Simulation summary

1. ordered Al₀.₂₅Ga₀.₇₅As [Pm3̄m, no. 221]: PET-OMat-S (machine-learned potential) formation energy -0.05 eV per atom